Simulation summary

Q: What does r2SCAN give for the neutral O self-interstitial in IrRhO₄ in Cmmm, orthorhombic (24-site supercell, all Δμ = 0 relative to the elemental phases) (remark: doubtful: it includes the strain energy of another functional's geometry)?
A: The ΔEf is 3.46 eV.

Q: What does r²SCAN+rVV10 give for the (101) face of bismuth oxyselenide (Bi₂O₂Se) in I4/mmm, tetragonal (d_slab = 11.1 Å)?
A: The ionisation energy is 4.81 eV.
In experiments on Bi2O2Se (I4/mmm), the ionisation energy is 5.1 eV (n-type, valence band level).

Q: What does vdW-DF-cx give for Sb incorporated on the Bi sublattice in PdBi in P6₃/mmc, hexagonal (doped with 25% antimony)?
A: The density of states N(E) averaged over approximately EF ± 0.4 eV is 0.472 states/eV per atom.

Q: What does PBEsol give for Sn₃TiO₈ in P3m1, trigonal (remark: doubtful)?
A: The direction-averaged hole mass mh (harmonic mean) is 4.129 m_0.